| crystal | case | functional | remark | Rice-Wang change in the work of separation per solute atom (negative if embrittling) (solute on the WSi2 fracture surface) [eV] | change in the work of separation per area (solute on the WSi2 fracture surface) [J/m²] |
|---|---|---|---|---|---|
| Ti occupying W sites at the coincidence-lattice interface of tetragonal WSi2(110) against N-terminated TiN(111) | 1 solute per 0.71 nm², 4:9 surface unit cell match, twist angle 0.2°, TiN strain 1.2% and 0.4% | r2SCAN | this method missed its lab check; an idealized interface, with no sites tried inside the TiN; the fracture surfaces are metastable | 0.99 | 0.22 |